Formula & System & Method & Change in outward dipole moment per cell from the initial surface to the transition state [e Å] & net charge on the reacting Si atom at the transition state from Hirshfeld population analysis [e] & net charge on the reacting O atom at the transition state from Hirshfeld population analysis [e] & net charge on the reacting F atom at the transition state from Hirshfeld population analysis [e] & net charge on the reacting H atom at the transition state from Hirshfeld population analysis [e] & Change in outward dipole moment per cell from the initial surface to the adsorbed products [e Å] \\
\hline
(2×1) Si(100) with one hydrogen atom chemisorbed on each atom of the surface dimers & etch step (*O)(*Si)(*SiH)SiF + HF(g) → (*Si)(*SiH)SiF2···*OH (HF adding across the Si-O back bond; O inserted in one of its back bonds), 1.18 nm² supercell & r2SCAN+rVV10 & -0.13 & 0.33 & -0.21 & -0.21 & 0.12 & -0.05 \\